First-principles data

compound	symmetry	system	method	remark	result
AcLuO₃	Cm, #8	-	PBEsol	doubtful: the cell's symmetry or starting geometry may have kept it from a lower structure	computed energy band gap 3.73 eV
MgCd₂Hg₂Se₅	I4̄m2, #119	-2.4% [110] uniaxial strain	MACE-MPA-0 (machine-learned potential)	-	energy relative to the unstrained structure 1.088 meV/atom; axial stress under uniaxial loading (tensile positive) -0.464 GPa
CsS	P-6m2	-	PBEsol	without LO-TO splitting	highest Γ-point phonon frequency 454 cm-1
K₂SrSnTe₄	I4̄2m, #121	+0.75% [100] uniaxial strain	r2SCAN	-	energy relative to the unstrained structure 0.183 meV/atom; axial stress under uniaxial loading (tensile positive) 0.204 GPa